Computed values

Task: estimate the HSE06 result for Cu(Zn) in MgTl2ZnF6 (Fm-3m) (1 in 4).
Answer: calculated occupied-unoccupied gap 2.907 eV, cell spin magnetic moment 1 μB and largest atomic spin magnetic moment 0.879 μB

Task: estimate the HSE06 result for the (11-20) face of ZnO (R3m) (4.8 Å film).
Answer: calculated min. direct gap 3.115 eV
When bulk ZnO (P63mc) is measured, the band gap is 3.37 eV (300 K).

Q: What does HSE06 give for Cs(K) in K2LiNiF6 (Fm-3m) (1 in 6)?
A: The cell spin magnetic moment is 3 μB and the largest atomic spin magnetic moment is 0.865 μB.

Q: What does rVV10 give for Mo2ReSe6 (Cm)?
A: The volume is 21.2 Å³ per atom.

Task: estimate the r2SCAN result for the (110) face of MoCr4 (I4/m) (9.1 Å film).
Answer: N(E) within ~0.2 eV of EF 0.802 states/eV per atom

Q: What does PBEsol give for neutral V(Al) (site 1 of 3) in Mn4FeAl5 (P4/mmm) (40-atom cell) (remark: doubtful)?
A: The avg. 1NN radial relaxation around the defect (+ outward, − inward) is -0.071 Å and the maximum host-atom displacement Δr_max is 0.120 Å.

Task: estimate the HSE06 result for the (10-10) face of Mg3La3Ir2Au (P-62m) (13.1 Å film).
Answer: vacuum work function 2.35 eV

Task: estimate the BEEF-vdW result for a neutral S vacancy (site 7 of 8) in Hg3Zn5S8 (Pm) (32-atom cell, from the pure elements) (remark: doubtful: it includes the strain energy of another functional's geometry).
Answer: E_form 1.54 eV

Task: estimate the HISS result for FeCo4Ge (C2/m).
Answer: N(E) within ~0.2 eV of EF 0.209 states/eV per atom, DOS spin polarization near EF -3.09 % and largest atomic spin magnetic moment 3.260 μB

Q: What does PBEsol give for Co substituting for Cu in CuTa2O6 (Imm2) (1 in 4)?
A: The cell spin magnetic moment is 6 μB and the largest atomic spin magnetic moment is 2.659 μB.

Task: estimate the LDA result for TlHgInBr6 (P312).
Answer: direction-averaged hole mass mh (harmonic mean) 0.799 mₑ

Task: estimate the HSE12s result for neutral Cu(Pd) (next to 2 Cu, 8 Pd and 2 Zn) in Pd6CuZn2 (Fmmm) (27-atom cell).
Answer: N(E) within ~0.4 eV of EF 0.246 states/eV per atom

Q: What does MS-PBEl give for Bi(Ni) in NiRh2S4 (I4_1/amd) (1 in 4) (remark: doubtful: it includes the strain energy of another functional's geometry)?
A: The energy of substitution is 1.50 eV.

Task: estimate the HSEsol result for a slab model of the (110) surface of AuCu2Zn (about 9 Å thick ({101} on the underlying tetragonal axes), with Hg for the outermost Au) (remark: doubtful).
Answer: N(E) within ~0.2 eV of EF 0.233 states/eV per atom

Task: estimate the DD-RSH-CAM result for 2H-MoS2 (P6_3/mmc).
Answer: calculated largest energy gap near the Fermi level 1.519 eV and calculated occupied-unoccupied gap 1.519 eV

Q: What does PBEsol give for the (010) surface of Sc3Ir2Co (Cmmm) (13.4 Å film)?
A: The surface energy γ is 2.04 J/m^2.

Q: What does LDA give for K2PtBr4 (P4/mmm) (remark: doubtful: it includes the strain energy of another functional's geometry)?
A: The formation enthalpy is -1.36 eV atom⁻¹.
In the lab, it shows a formation enthalpy of -923.4 kJ/mol.

Task: estimate the SOGGA result for a freestanding sheet of In3Ga3STe5 (Cm) (2 layers) (remark: doubtful).
Answer: ionization potential (IP) 4.96 eV

Q: What does PBEsol+DMFT give for Fe5CoPt4 (Pmmm)?
A: The largest persistent d-electron local moment in the paramagnet is 2.676 μB and the instantaneous d-shell moment (maximum over sites) is 2.873 μB.

Q: What does PET-OMat-S (machine-learned potential) give for Zr(V) in CsVN2 (Fd-3m) (1 in 8)?
A: The energy of substitution is 0.14 eV.

Task: estimate the HSE06 result for the (010) face of CsVSSe2 (P-1) (13.1 Å film).
Answer: largest atomic spin magnetic moment 1.535 μB

Task: estimate the HSE06+D3(BJ) result for NbSnTeS2Se (Cm) (remark: doubtful: it includes the strain energy of another functional's geometry).
Answer: enthalpy of mixing ΔH_mix from the Pm end members NbSnS3Se and NbSnTe3Se 39.17 meV per atom

Task: estimate the PBEsol result for the (100) face of Cs2NiH4 (I4/mmm) (15.2 Å film).
Answer: electron affinity χ 1.93 eV

Q: What does PET-OMat-S (machine-learned potential) give for neutral V(Sr) in SrRu2IrGa4 (R-3m) (32-atom cell, from the pure elements)?
A: The E_form is 2.80 eV.